Computed values

Zr<sub>2</sub>B<sub>2</sub>N (R-3m, no. 166)
functional: DFT (r2SCAN)
D<sub>calc</sub>: 6.57 g cm⁻³
energy relative to competing phases: 50 meV per atom
Fermi-level density of states: 0.22 per eV per atom

sodium yttrium scandium sulfide Na₂YScS₄ (R3̄m, #166)
functional: DFT (r2SCAN)
D<sub>calc</sub>: 2.99 g cm⁻³
energy relative to competing phases: 14 meV per atom
cohesive energy E<sub>c</sub>: 4.83 eV atom⁻¹

WSb2O6 (Aea2), no spin
functional: DFT (r2SCAN)
D<sub>calc</sub>: 6.77 g cm⁻³
cohesive energy E<sub>c</sub>: 5.15 eV atom⁻¹
experiment: WSb2O6 (tungstibite, P21212): density 6.9 g/cm³ (single crystal)

BeGeN<sub>2</sub> (Pmc2<sub>1</sub>, no. 26)
functional: r2SCAN+rVV10
D<sub>calc</sub>: 4.98 g cm⁻³
energy relative to competing phases: -174 meV per atom
cohesive energy E<sub>c</sub>: 5.22 eV atom⁻¹

lutetium sesquisulfide (R-3c, no. 167)
functional: DFT (r2SCAN)
D<sub>calc</sub>: 6.26 g cm⁻³
energy relative to competing phases: 16 meV per atom
cohesive energy E<sub>c</sub>: 5.81 eV atom⁻¹
experiment: density 6.26 g/cm³ (corundum)

In<sub>3</sub>Se<sub>4</sub> (P-3m1, no. 164)
functional: r2SCAN+rVV10
D<sub>calc</sub>: 5.42 g cm⁻³
cohesive energy E<sub>c</sub>: 3.27 eV atom⁻¹
Fermi-level density of states: 0.464 per eV per atom

SnCuMg (F-43m, no. 216)
functional: DFT (r2SCAN)
D<sub>calc</sub>: 5.83 g cm⁻³
energy relative to competing phases: -34 meV per atom
cohesive energy E<sub>c</sub>: 3.13 eV atom⁻¹
Fermi-level density of states: 0.32 per eV per atom

WZnN<sub>2</sub> (P6<sub>3</sub>/mmc, no. 194)
functional: DFT (r2SCAN)
D<sub>calc</sub>: 11.71 g cm⁻³
energy relative to competing phases: 35 meV per atom
cohesive energy E<sub>c</sub>: 5.17 eV atom⁻¹

rhombohedral diantimony triselenide (R-3m, no. 166)
functional: r2SCAN+rVV10
D<sub>calc</sub>: 5.86 g cm⁻³
energy relative to competing phases: 16 meV per atom
cohesive energy E<sub>c</sub>: 2.99 eV atom⁻¹
experiment: Sb2Se3 (Pnma): cohesive energy 2.82 eV per atom (heats of formation); Sb2Se3 (orthorhombic, Pnma): density 5.8 g/cm³

Ta<sub>2</sub>HfN (Immm, no. 71)
functional: rev-vdW-DF2
D<sub>calc</sub>: 14.92 g cm⁻³
energy relative to competing phases: 224 meV per atom
Fermi-level density of states: 0.74 per eV per atom

enargite-type copper(I) tetrathiophosphate
functional: r2SCAN+rVV10
D<sub>calc</sub>: 4.29 g cm⁻³
energy relative to competing phases: -70 meV per atom
cohesive energy E<sub>c</sub>: 3.91 eV atom⁻¹

Pt<sub>3</sub>W (P6<sub>3</sub>/mmc, no. 194)
functional: DFT (r2SCAN)
D<sub>calc</sub>: 20.90 g cm⁻³
energy relative to competing phases: 84 meV per atom
cohesive energy E<sub>c</sub>: 6.47 eV atom⁻¹
Fermi-level density of states: 0.54 per eV per atom

copper monoxide (Pbcm, no. 57)
functional: r2SCAN+U
D<sub>calc</sub>: 6.52 g cm⁻³
energy relative to competing phases: 29 meV per atom
experiment: CuO (monoclinic, C2/c): density 6.4 g/cm³ (298 K)

NiVH<sub>3</sub> (Cmcm, no. 63), non-spin-polarized
functional: DFT (r2SCAN)
D<sub>calc</sub>: 5.76 g cm⁻³
cohesive energy E<sub>c</sub>: 3.34 eV atom⁻¹
Fermi-level density of states: 0.358 per eV per atom

Pb<sub>2</sub>Se<sub>7</sub>O<sub>16</sub> (P1, no. 1)
functional: DFT (PBEsol)
D<sub>calc</sub>: 4.70 g cm⁻³
energy relative to competing phases: 28 meV per atom

SrCs<sub>3</sub>SiS<sub>4</sub>I (P2<sub>1</sub>/c, no. 14)
functional: DFT (r2SCAN)
D<sub>calc</sub>: 3.58 g cm⁻³
energy relative to competing phases: 19 meV per atom
cohesive energy E<sub>c</sub>: 3.79 eV atom⁻¹

kesterite ZnAg<sub>2</sub>GeS<sub>4</sub>
functional: DFT (r2SCAN)
D<sub>calc</sub>: 4.66 g cm⁻³
energy relative to competing phases: -19 meV per atom
cohesive energy E<sub>c</sub>: 3.33 eV atom⁻¹
experiment: ZnAg2GeS4 (tetragonal): density 4.6799 g/cm³ (calculated from X-ray lattice parameters)

AlGaH<sub>4</sub>SeSBrCl<sub>5</sub> (P1, no. 1)
functional: r2SCAN+rVV10
D<sub>calc</sub>: 2.57 g cm⁻³
energy relative to competing phases: -15 meV per atom
cohesive energy E<sub>c</sub>: 3.09 eV atom⁻¹

Na6Pd3TeS5 (Cm)
functional: rev-vdW-DF2
D<sub>calc</sub>: 3.80 g cm⁻³
energy relative to competing phases: 38 meV per atom

Pd<sub>2</sub>Na<sub>4</sub>O (C2/c, no. 15)
functional: DFT (PBEsol)
D<sub>calc</sub>: 4.77 g cm⁻³
energy relative to competing phases: 79 meV per atom
Fermi-level density of states: 0.22 per eV per atom

VCa<sub>4</sub>O<sub>5</sub> (I4/m, no. 87)
functional: r2SCAN+U
D<sub>calc</sub>: 3.74 g cm⁻³
energy relative to competing phases: 35 meV per atom

ε-Bi2O3 (Pccn)
functional: DFT (r2SCAN)
D<sub>calc</sub>: 8.51 g cm⁻³
energy relative to competing phases: -40 meV per atom
cohesive energy E<sub>c</sub>: 3.90 eV atom⁻¹
experiment: Bi2O3 (P21/c): cohesive energy 1735.6 kJ/mol, or 3.5977 eV per atom (298.15 K, enthalpy of atomisation at 298 K); Bi2O3 (α (bismite), P21/c): density 9.371 g/cm³ (X-ray)

In<sub>3</sub>AsSe<sub>3</sub> (Cm, no. 8)
functional: r2SCAN+rVV10
D<sub>calc</sub>: 5.33 g cm⁻³
energy relative to competing phases: 18 meV per atom
cohesive energy E<sub>c</sub>: 3.30 eV atom⁻¹

YHF2 (Fm-3m)
functional: DFT (r2SCAN)
D<sub>calc</sub>: 5.12 g cm⁻³
energy relative to competing phases: 313 meV per atom
cohesive energy E<sub>c</sub>: 4.97 eV atom⁻¹

wurtzite boron monoarsenide
functional: r2SCAN+rVV10
D<sub>calc</sub>: 5.24 g cm⁻³
energy relative to competing phases: 18 meV per atom
cohesive energy E<sub>c</sub>: 4.79 eV atom⁻¹
experiment: BAs (F-43m): density 5.22 g/cm³

Y2CuSi3 (P-6m2)
functional: DFT (r2SCAN)
D<sub>calc</sub>: 4.82 g cm⁻³
energy relative to competing phases: 94 meV per atom
cohesive energy E<sub>c</sub>: 5.06 eV atom⁻¹
Fermi-level density of states: 0.42 per eV per atom

Ag<sub>2</sub>Co<sub>2</sub>InP<sub>3</sub>O<sub>12</sub> (C2/c, no. 15)
functional: r2SCAN+U
D<sub>calc</sub>: 5.32 g cm⁻³
energy relative to competing phases: -3 meV per atom

InBa<sub>2</sub>LiTe<sub>3</sub> (P6<sub>3</sub>mc, no. 186)
functional: r2SCAN+rVV10
D<sub>calc</sub>: 5.11 g cm⁻³
energy relative to competing phases: 78 meV per atom
cohesive energy E<sub>c</sub>: 3.76 eV atom⁻¹

Cu2HgSnSe4 (P-4m2)
functional: r2SCAN+rVV10
D<sub>calc</sub>: 6.43 g cm⁻³
energy relative to competing phases: 94 meV per atom
cohesive energy E<sub>c</sub>: 3.12 eV atom⁻¹
Fermi-level density of states: 0.28 per eV per atom
experiment: Cu2HgSnSe4 (tetragonal, I-42m): density 6.47 g/cm³

ZrBiBaCs<sub>3</sub>Te<sub>3</sub> (P2<sub>1</sub>/c, no. 14)
functional: DFT (r2SCAN)
D<sub>calc</sub>: 4.40 g cm⁻³
energy relative to competing phases: 96 meV per atom
cohesive energy E<sub>c</sub>: 3.29 eV atom⁻¹

Mg5Al6O14 (P-1)
functional: DFT (r2SCAN)
D<sub>calc</sub>: 3.59 g cm⁻³
energy relative to competing phases: 35 meV per atom
cohesive energy E<sub>c</sub>: 5.97 eV atom⁻¹

Cd<sub>2</sub>AsP (P2<sub>1</sub>/c, no. 14)
functional: r2SCAN+rVV10
D<sub>calc</sub>: 6.14 g cm⁻³
energy relative to competing phases: 29 meV per atom
cohesive energy E<sub>c</sub>: 2.45 eV atom⁻¹